r²SCAN+rVV10 gives free-standing wz-GaN(10-10) (bulk space group P6_3mc, thickness of 7 cation layers) (bare) (remark: not checked against measurements) a mean cation–N bond length for 3-coordinate N at the surface of 1.86 Å, a mean Bader charge of 3-coordinate nitrogen at the surface of -1.54 e, a mean cation–N bond length for 4-coordinate N at the surface of 1.94 Å and a mean Bader charge of 4-coordinate nitrogen at the surface of -1.59 e. r²SCAN+rVV10 predicts that a free-standing (100) film of 5 cation layers cut from body-centred tetragonal (P42/mnm) AlN (indexed on a 5.3 × 5.3 × 3.1 Å cell, bare) (remark: not checked against measurements) has a mean cation–N bond length for 3-coordinate N at the surface of 1.79 Å, a mean Bader charge of 3-coordinate nitrogen at the surface of -2.35 e, a mean cation–N bond length for 4-coordinate N at the surface of 1.88 Å and a mean Bader charge of 4-coordinate nitrogen at the surface of -2.42 e. r²SCAN+rVV10 predicts that a substrate-free TiO2 film (tetragonal rutile, P42/mnm) with (100) orientation and 6 layers of cations (2×2 cell, with 3 × (O replaced by NH) on each face per 54 Å² cell) (remark: not checked against measurements) has a mean bond length of N bound to 3 cations (inside the film) of 1.90 Å and a mean Bader charge of N bound to 3 cations (inside the film) of -1.35 e.